DFT results

Within r²SCAN+SOC, monoclinic Sn₃Pd₇ [C2/m, No. 12] (ε_biax = +1% in the (001) plane) is found to have a calculated bandgap of 0.00 eV. monoclinic ZrAl₂BaO₆ [P2₁/c, No. 14] (under 5 GPa pressure) was studied in r²SCAN+rVV10, where its calculated bandgap equals 4.58 eV.